Simulation summary

compound & theory & work of separation [J/m²] & shortest distance across [Å] & interface dipole [eV] \\
\hline
I4̄2d MgSiAs₂(110)/I4̄2d ZnSiAs₂(110) interface & r²SCAN+rVV10 & 0.99 & 2.34 & -0.28 \\
R3̄m Ba₃Nb₂O₈(0001)/Cmce Bi₂TeO₆(110) interface & r²SCAN+rVV10 & 0.87 & 2.16 & -2.18 \\